Calculated properties

| formula | symmetry | system | theory | remark | site-projected net spin of p character (PAW sphere) [electrons] |
|---|---|---|---|---|---|
| monoclinic HfO2 | P2_1/c, No. 14 | Cu_i-Mg_Hf associate, charge +2, spin 1/2, about C1 symmetry, nucleus: O with 3 Hf at 2.05 to 2.14 Å, 2.64 Å from the atom with the most spin | HSE | - | 0.070 |
| HfO4Zr | Pc, No. 7 | H_i-Sc_Hf associate, polar orthorhombic phase, Hf and Zr in alternate (001) planes, charge -1, spin 1/2, about C1 symmetry, nucleus: O with 1 H at 1.00 Å, 1 Sc at 2.16 Å, 1 Zr at 2.24 Å and 1 Hf at 2.28 Å, 3.42 Å from the atom with the most spin | HSE | this charge is never the stable one | 0.044 |